Calculated properties

Within r²SCAN, Al₂Zn₃SeS₅ (#146) is found to have a position of the strongest infrared absorption band of 438 1/cm, an intensity of the strongest IR band of 1140 km/mol, a sum of IR intensities of 3918 km/mol and a highest infrared-active longitudinal optical mode frequency of 477 1/cm.

β-V2O5 (P21/m) was studied in r2SCAN+rVV10 and r2SCAN, where its position of the strongest infrared absorption band equals 464 1/cm, its intensity of the strongest IR band equals 3687 km/mol, its sum of IR intensities equals 12562 km/mol and its highest infrared-active longitudinal optical mode frequency equals 1123 1/cm.

Within r2SCAN+rVV10 and r2SCAN, SrBi₂Ta₂O₉ (strontium bismuth tantalate) (#36) is found to have a position of the strongest infrared absorption band of 605 1/cm, an intensity of the strongest IR band of 2908 km/mol, a sum of IR intensities of 21925 km/mol and a highest infrared-active longitudinal optical mode frequency of 950 1/cm.

Within r²SCAN, γ-Zn3(PO4)2 (P21/c) is found to have a position of the strongest infrared absorption band of 1024 1/cm, an intensity of the strongest IR band of 1711 km/mol, a sum of IR intensities of 8214 km/mol and a highest infrared-active longitudinal optical mode frequency of 1167 1/cm.

Within r2SCAN+U and HSE06, MnCaSiO₄ (#62) is found to have a position of the strongest infrared absorption band of 867 1/cm, an intensity of the strongest IR band of 716 km/mol, a sum of IR intensities of 4286 km/mol and a highest infrared-active longitudinal optical mode frequency of 1027 1/cm.

Within r²SCAN, Mo₂LaO₇F (#13) is found to have a position of the strongest infrared absorption band of 527 1/cm, an intensity of the strongest IR band of 3989 km/mol, a sum of IR intensities of 10822 km/mol and a highest infrared-active longitudinal optical mode frequency of 1001 1/cm.

Within r2SCAN+U and HSE06, MoSr₄O₆ (#15) is found to have a position of the strongest infrared absorption band of 261 1/cm, an intensity of the strongest IR band of 1155 km/mol, a sum of IR intensities of 8311 km/mol and a highest infrared-active longitudinal optical mode frequency of 593 1/cm.

Within r²SCAN, CdUO₄ (cadmium uranate) (#65) is found to have a position of the strongest infrared absorption band of 597 1/cm, an intensity of the strongest IR band of 2162 km/mol, a sum of IR intensities of 5775 km/mol and a highest infrared-active longitudinal optical mode frequency of 795 1/cm.

Ni(BrO₄)₂·6H₂O (#147) was studied in r2SCAN+rVV10 and HSE06, where its position of the strongest infrared absorption band equals 3576 1/cm, its intensity of the strongest IR band equals 2782 km/mol, its sum of IR intensities equals 16205 km/mol and its highest infrared-active longitudinal optical mode frequency equals 3675 1/cm.

Within r2SCAN and HSE06, RhSrTeO₆ (#163) is found to have a position of the strongest infrared absorption band of 473 1/cm, an intensity of the strongest IR band of 2946 km/mol, a sum of IR intensities of 5374 km/mol and a highest infrared-active longitudinal optical mode frequency of 695 1/cm.

Within r²SCAN, Ag₂W₂O₇ (silver ditungstate) (#2) is found to have a position of the strongest infrared absorption band of 722 1/cm, an intensity of the strongest IR band of 2050 km/mol, a sum of IR intensities of 10281 km/mol and a highest infrared-active longitudinal optical mode frequency of 1003 1/cm.

Within r2SCAN+U and HSE06, FeMg₇Si₄O₁₆ (#2) is found to have a position of the strongest infrared absorption band of 881 1/cm, an intensity of the strongest IR band of 2447 km/mol, a sum of IR intensities of 16890 km/mol and a highest infrared-active longitudinal optical mode frequency of 1068 1/cm.

MgZn2O3 (Cc) was studied in r²SCAN, where its position of the strongest infrared absorption band equals 410 1/cm, its intensity of the strongest IR band equals 701 km/mol, its sum of IR intensities equals 2976 km/mol and its highest infrared-active longitudinal optical mode frequency equals 637 1/cm.

Sc₂Ba₃S₆ (#139) was studied in r2SCAN+rVV10 and r2SCAN, where its position of the strongest infrared absorption band equals 337 1/cm, its intensity of the strongest IR band equals 2579 km/mol, its sum of IR intensities equals 6258 km/mol and its highest infrared-active longitudinal optical mode frequency equals 426 1/cm.

Ta₂Mn₃O₈ (#88) was studied in r2SCAN+U and HSE06, where its position of the strongest infrared absorption band equals 524 1/cm, its intensity of the strongest IR band equals 1484 km/mol, its sum of IR intensities equals 14635 km/mol and its highest infrared-active longitudinal optical mode frequency equals 828 1/cm.

Mo₂Cu₃O₉ (#2) was studied in r2SCAN and PBEsol+U, where its position of the strongest infrared absorption band equals 894 1/cm, its intensity of the strongest IR band equals 1695 km/mol, its sum of IR intensities equals 9743 km/mol and its highest infrared-active longitudinal optical mode frequency equals 984 1/cm.

triclinic silver dimolybdate was studied in r²SCAN, where its position of the strongest infrared absorption band equals 549 1/cm, its intensity of the strongest IR band equals 2654 km/mol, its sum of IR intensities equals 9591 km/mol and its highest infrared-active longitudinal optical mode frequency equals 943 1/cm.

KPb2(CO3)2F (P63/mmc) was studied in r2SCAN+rVV10 and r2SCAN, where its position of the strongest infrared absorption band equals 1442 1/cm, its intensity of the strongest IR band equals 5057 km/mol, its sum of IR intensities equals 7864 km/mol and its highest infrared-active longitudinal optical mode frequency equals 1511 1/cm.

K₃BAs₂ (#15) was studied in r2SCAN+rVV10 and r2SCAN, where its position of the strongest infrared absorption band equals 996 1/cm, its intensity of the strongest IR band equals 1413 km/mol, its sum of IR intensities equals 1955 km/mol and its highest infrared-active longitudinal optical mode frequency equals 1029 1/cm.

Tl₃SbS₄ (#2) was studied in r2SCAN+rVV10 and r2SCAN, where its position of the strongest infrared absorption band equals 154 1/cm, its intensity of the strongest IR band equals 377 km/mol, its sum of IR intensities equals 2492 km/mol and its highest infrared-active longitudinal optical mode frequency equals 382 1/cm.

Within r²SCAN, MgAgYF₆ (#102) is found to have a position of the strongest infrared absorption band of 415 1/cm, an intensity of the strongest IR band of 508 km/mol, a sum of IR intensities of 2437 km/mol and a highest infrared-active longitudinal optical mode frequency of 545 1/cm.

V₂ZrSe₄ (#8) was studied in r2SCAN and PBEsol+U, where its position of the strongest infrared absorption band equals 176 1/cm, its intensity of the strongest IR band equals 281 km/mol, its sum of IR intensities equals 1456 km/mol and its highest infrared-active longitudinal optical mode frequency equals 283 1/cm.

ZnMnF4 (P21/c) was studied in r2SCAN+U and HSE06, where its position of the strongest infrared absorption band equals 369 1/cm, its intensity of the strongest IR band equals 277 km/mol, its sum of IR intensities equals 1434 km/mol and its highest infrared-active longitudinal optical mode frequency equals 506 1/cm.

Within r²SCAN, FeGeS (#14) is found to have a position of the strongest infrared absorption band of 223 1/cm, an intensity of the strongest IR band of 620 km/mol, a sum of IR intensities of 2294 km/mol and a highest infrared-active longitudinal optical mode frequency of 427 1/cm.